Simulation summary

Crystal	System	Method	Remark	Fermi-referenced Ir 4f7/2 XPS binding energy calibrated to a single measured peak [eV]	Binding energy offset of the iridium 4f7/2 photoemission peak from the substrate's own peak [eV]
uncovered (111) face of iridium	surface Ir atom (bonded to 9 Ir, and to O and C of the adsorbate; 0.1 Å above the adsorbate-free surface's top heavy atom) beside intact adsorbed CoCp(CO)2, at a coverage of 0.98/nm²	RPBE ΔSCF on r2SCAN+rVV10 geometries	its lab check passed, but had no case like this; partly dissociated, with a bond stretched by over 18%; at best metastable, as a reacted form is lower	60.58	-0.23